According to HISS + one-dimensional multiphonon theory with HSE06 coupling, Ti on Al's site next to interstitial H in wurtzite AlN in P63mc (net spin 1 μB at charge +1 and 0 μB at charge 0, in a metastable form at charge +1) (remark: one charge is never the lowest (negative U); such values missed their lab check badly, and real capture can be far faster) has a direct multiphonon capture cross-section at 300 K (hole capture at charge 0) of 2.2e-16 cm². At the r²SCAN+rVV10 level, HNEt2 adsorbed on bare monoclinic HfO2(-111) (coverage 0.76 per nm², intact) shows an adsorption energy (negative if bound) of -1.67 eV. At the PBEsol on HSE06 geometries level, an O vacancy (charge -1; spin moment 1 μB; 0.8 Å into the monoclinic HfO2 from the interface; nearest its centre are Hf at 1.7 Å, Hf at 1.8 Å and O at 2.5 Å) in a stack of m-HfO<sub>2</sub>(001)/a-SiO<sub>2</sub> heterostructure (remark: atoms' shifts narrowly missed their lab check; one small model of the interface) shows an initial-state O 1s binding-energy shift caused by the defect (one atom 3.0 Å from the defect's centre) of -0.38 eV, an initial-state O 1s binding-energy shift caused by the defect (one atom 3.1 Å from the defect's centre, the 3rd highest in value of 3 sorts there) of -0.36 eV, an initial-state O 1s binding-energy shift caused by the defect (mean over 2 atoms 3.1 Å from the defect's centre, the 2nd highest in value of 3 sorts there) of -0.24 eV, an initial-state O 1s binding-energy shift caused by the defect (one atom 3.1 Å from the defect's centre, the highest in value of 3 sorts there) of -0.19 eV, an initial-state Hf 4f binding-energy shift caused by the defect (one atom 3.3 Å from the defect's centre) of -0.27 eV and an initial-state O 1s binding-energy shift caused by the defect (one atom 3.6 Å from the defect's centre) of -0.34 eV. According to r²SCAN+rVV10//rev-vdW-DF2, the reaction Al(CH3)2Cl* → Al(CH3)2* + Cl* on Al/Ir-terminated IrAl(110) precovered with 7.8 Cl per nm² (1.02 nm² cell) (remark: the same calculation in rev-vdW-DF2 missed its lab check on clean surfaces' barriers; the layer rearranges into a higher form than its reference, and a lower one may exist; no saddle was found on the path; the clean surface's value is doubtful) has an energy of the proposed path's top less that on the clean surface, both relative to the gas of 3.33 eV.